Calculated properties

| crystal | symmetry | functional | result |
|---|---|---|---|
| Br1 I2 Rh1 | C2/m, no. 12 | r²SCAN+rVV10 | mean Bader basin volume (Rh) 15.7 Å³; mean Bader basin volume (I) 37.3 Å³; mean Bader basin volume (Br) 32.2 Å³ |
| Fe6O7F5 | P1 | HSE06 hybrid DFT | calculated band gap 1.68 eV |
| Yb(H2PO2)3 | C2/m | r²SCAN+rVV10 | sizes of spin moments (with spin-orbit coupling, Yb) 0.87 μB; net spin moment (with spin-orbit coupling) 0.92 μB per formula unit |
| In9Ga2Sn | P4/mmm | r2SCAN meta-GGA | states at the Fermi level 0.43 per eV per atom |
| Pd3 Sc2 | Cmcm, no. 63 | r2SCAN meta-GGA | reflectance (450 nm) 33 %; reflectance (550 nm) 38 %; reflectance (633 nm) 42 %; reflectance (650 nm) 43 % |
| C1 Hf1 Nb1 | Pmn2₁, no. 31 | r2SCAN meta-GGA | mean Bader charge (Hf) 1.36 e; mean Bader charge (Nb) 0.84 e; mean Bader charge (C) -2.20 e |
| Ca2SnGe | P21/m | r2SCAN meta-GGA | plasma frequency 2.93 eV; rms Fermi velocity 4.90 ×10⁵ m/s; resistivity times mean free path 30.9 ×10⁻¹⁶ Ω m²; lowest plasma frequency 2.24 eV; highest plasma frequency 3.25 eV; resistivity times mean free path along best axis 23.9 ×10⁻¹⁶ Ω m² |
| Dy1 Er1 Li2 S4 | P2/m, no. 10 | r2SCAN meta-GGA | mean Bader charge (Li) 0.91 e; mean Bader charge (Dy) 1.95 e; mean Bader charge (Er) 1.96 e; mean Bader charge (S) -1.43 e |